When Mn2Sn(PO4)3 (R-3c) is calculated with r2SCAN+U, the average Bader charge of Mn is 1.79 e, the average Bader charge of Sn is 2.67 e, the average Bader charge of P is 3.89 e and the average Bader charge of O is -1.49 e.

We ran r2SCAN+U on Na2CuPd2O6 (C2/m) and found that its average Bader charge of Na is 0.88 e, its average Bader charge of Cu is 1.22 e, its average Bader charge of Pd is 1.46 e and its average Bader charge of O is -0.98 e.

We ran r2SCAN+rVV10 on Sr3Ca3As4P2 (P-62m) and found that its average Bader charge of Sr is 1.40 e, its average Bader charge of Ca is 1.42 e, its average Bader charge of As is -1.40 e and its average Bader charge of P is -1.43 e.

When CaCo2As2 (I4/mmm) is calculated with r2SCAN meta-GGA, the average Bader charge of Ca is 1.41 e, the average Bader charge of Co is 0.00 e and the average Bader charge of As is -0.70 e.

When Cs4SrMg3F12 (R-3m) is calculated with r2SCAN meta-GGA, the average Bader charge of Cs is 0.92 e, the average Bader charge of Sr is 1.71 e, the average Bader charge of Mg is 1.78 e and the average Bader charge of F is -0.89 e.

When TiTa5Nb2 (I4/mmm) is calculated with r2SCAN meta-GGA, the average Bader charge of Ti is 1.02 e, the average Bader charge of Ta is -0.23 e and the average Bader charge of Nb is 0.05 e.

When Ba2HgNpS6 (P2_1/c) is calculated with r2SCAN+rVV10, the average Bader charge of Ba is 1.52 e, the average Bader charge of Hg is 0.65 e, the average Bader charge of Np is 1.98 e and the average Bader charge of S is -0.95 e.

When RbPuSn2F8 (P2/m) is calculated with r2SCAN+rVV10, the average Bader charge of Rb is 0.91 e, the average Bader charge of Pu is 2.30 e, the average Bader charge of Sn is 1.61 e and the average Bader charge of F is -0.80 e.

When Mg3As2 (Ia-3) is calculated with r2SCAN meta-GGA, the average Bader charge of Mg is 1.61 e and the average Bader charge of As is -2.42 e.

When Sc2ZnAl (Fm-3m) is calculated with r2SCAN meta-GGA, the average Bader charge of Sc is 1.36 e, the average Bader charge of Zn is -1.20 e and the average Bader charge of Al is -1.53 e.

When Y5Mg4Zn (P4/mmm) is calculated with r2SCAN meta-GGA, the average Bader charge of Y is 1.10 e, the average Bader charge of Mg is -0.92 e and the average Bader charge of Zn is -1.81 e.

We ran r2SCAN+rVV10 on CdI2-type germanium diiodide and found that its average Bader charge of Ge is 0.75 e and its average Bader charge of I is -0.37 e.

When GeIrS (P2_1/c) is calculated with r2SCAN meta-GGA, the average Bader charge of Ge is 0.76 e, the average Bader charge of Ir is -0.18 e and the average Bader charge of S is -0.57 e.

We ran r2SCAN meta-GGA on Ba3Al2Sn4 (C2/m) and found that its average Bader charge of Ba is 1.22 e, its average Bader charge of Al is 0.88 e and its average Bader charge of Sn is -1.35 e.

When Y5AlBi2 (Pnma) is calculated with r2SCAN+rVV10, the average Bader charge of Y is 1.26 e, the average Bader charge of Al is -2.37 e and the average Bader charge of Bi is -1.95 e.

We ran r2SCAN+U on CuGa2O(SeO3)3 (Pmna) and found that its average Bader charge of Cu is 1.29 e, its average Bader charge of Ga is 2.04 e, its average Bader charge of Se is 2.11 e and its average Bader charge of O is -1.17 e.

When SrMg2Si (P4/nmm) is calculated with r2SCAN meta-GGA, the average Bader charge of Sr is 1.29 e, the average Bader charge of Mg is 0.80 e and the average Bader charge of Si is -2.89 e.

When Nb4CoGe (P4/mcc) is calculated with r2SCAN meta-GGA, the average Bader charge of Nb is 0.63 e, the average Bader charge of Co is -1.33 e and the average Bader charge of Ge is -1.17 e.

We ran r2SCAN meta-GGA on La2Co9Al (Cmmm) and found that its average Bader charge of La is 1.38 e, its average Bader charge of Co is -0.39 e and its average Bader charge of Al is 0.79 e.

We ran r2SCAN meta-GGA on Sc3RhGa2AlSn2 (Amm2) and found that its average Bader charge of Sc is 1.50 e, its average Bader charge of Rh is -2.15 e, its average Bader charge of Ga is -0.19 e, its average Bader charge of Al is 1.37 e and its average Bader charge of Sn is -1.67 e.

When Rb2Ce2ZrSe6 (C2/m) is calculated with r2SCAN+rVV10, the average Bader charge of Rb is 0.81 e, the average Bader charge of Ce is 1.80 e, the average Bader charge of Zr is 2.09 e and the average Bader charge of Se is -1.22 e.

We ran r2SCAN meta-GGA on Mn2Co4Sn2C (I4/mmm) and found that its average Bader charge of Mn is 0.62 e, its average Bader charge of Co is -0.11 e, its average Bader charge of Sn is 0.23 e and its average Bader charge of C is -1.27 e.

We ran r2SCAN+U on MgCoTeO6 (P-31c) and found that its average Bader charge of Mg is 1.79 e, its average Bader charge of Co is 1.71 e, its average Bader charge of Te is 3.44 e and its average Bader charge of O is -1.16 e.

When Nb2FeAl3 (P6_3/mmc) is calculated with r2SCAN meta-GGA, the average Bader charge of Nb is 0.50 e, the average Bader charge of Fe is -2.36 e and the average Bader charge of Al is 0.45 e.

When Y2TaMnSi2 (P-4m2) is calculated with r2SCAN meta-GGA, the average Bader charge of Y is 1.50 e, the average Bader charge of Ta is 0.61 e, the average Bader charge of Mn is 0.07 e and the average Bader charge of Si is -1.84 e.

We ran r2SCAN+U on Fe2AlO2(BO3) (Pbam) and found that its average Bader charge of Fe is 1.46 e, its average Bader charge of Al is 2.59 e, its average Bader charge of B is 2.41 e and its average Bader charge of O is -1.58 e.

When BiMgTaO5 (P2_1/c) is calculated with r2SCAN meta-GGA, the average Bader charge of Bi is 1.95 e, the average Bader charge of Mg is 1.77 e, the average Bader charge of Ta is 2.81 e and the average Bader charge of O is -1.31 e.

When Pu(HF2)F2 (Cmcm) is calculated with r2SCAN+U, the average Bader charge of Pu is 2.38 e, the average Bader charge of H is 0.75 e and the average Bader charge of F is -0.78 e.

When AcAlPuO6 (P312) is calculated with r2SCAN+U, the average Bader charge of Al is 2.59 e, the average Bader charge of Ac is 2.41 e, the average Bader charge of Pu is 2.66 e and the average Bader charge of O is -1.28 e.

We ran r2SCAN meta-GGA on Zr4NiGe (I422) and found that its average Bader charge of Zr is 0.78 e, its average Bader charge of Ni is -1.41 e and its average Bader charge of Ge is -1.71 e.

When ScPd2Au6 (C2/m) is calculated with r2SCAN meta-GGA, the average Bader charge of Sc is 1.73 e, the average Bader charge of Pd is -0.15 e and the average Bader charge of Au is -0.24 e.

When Y6Mg23Zn (Fm-3m) is calculated with r2SCAN meta-GGA, the average Bader charge of Y is 1.36 e, the average Bader charge of Mg is -0.26 e and the average Bader charge of Zn is -2.23 e.